r2SCAN (VASP) predicts that substitutional Ge solute on the As site at a coherent (111) twin boundary in GaAs (gallium arsenide) [No. 216] (rotational twin, q = -1, referenced to the corresponding bulk site on the polar fault's low-energy side) (remark: not checked against measurements; uncertain by about 0.005 eV from the potential step across the fault) has a relative energy of the site with local hexagonal stacking 1.2 Å from the fault midplane on the cation-face side of 0.015 eV, a segregation energy E_seg (negative if favorable) in locally cubic stacking, 2.1 Å from the fault center on the anion-face side of 0.009 eV, a site energy ΔE in a cubic stacking environment, 4.5 Å from the centre of the planar defect towards the cation-terminated face of 0.000 eV and a segregation energy E_seg (negative if favorable) in locally cubic stacking, 5.3 Å from the fault center on the anion-face side of 0.000 eV.
HSE06 on r2SCAN geometries (VASP) predicts that Ge-site Tl substitution at the I3 (T2) fault lying in the (0001) plane of Ge (germanium) [No. 194] (charge q = -1, vs. the same site in the bulk crystal) (remark: not checked against measurements) has a relative energy of the site with local hexagonal stacking at a distance of 1.2 Å from the middle of the fault of -0.005 eV and a site energy at 2.1 Å from the fault center (cubic stacking) of 0.036 eV.
PBEsol on rescaled r2SCAN geometries (VASP) predicts that substitutional In on the Si site at the (3,1) single Shockley stacking fault on the (0001) plane in SiC (silicon carbide) [No. 186] (4H host, Zhdanov sequence running toward the Si-terminated surface, -1 charge state, energy zero at its bulk hexagonal site on the polar SF's lower-energy side) (remark: not checked against measurements; uncertain by about 0.005 eV from the potential step across the fault) has a segregation energy E_seg (negative if favorable) in locally cubic stacking, 0.9 Å from the fault center on the anion-face side of 0.023 eV and a relative energy of the site with local hexagonal stacking 1.6 Å from the fault midplane on the cation-face side of -0.067 eV.
HSE06 on r2SCAN geometries (VASP) gives substitutional B solute on the Si site at a coherent (111) twin boundary in Si (silicon) [No. 227] (charge q = -1, vs. the same site in the bulk crystal) (remark: not checked against measurements) a relative energy of the site with local hexagonal stacking at a distance of 1.2 Å from the middle of the fault of 0.044 eV, a site energy at 2.0 Å from the fault center (cubic stacking) of 0.010 eV and a site energy at 5.1 Å from the fault center (cubic stacking) of -0.003 eV.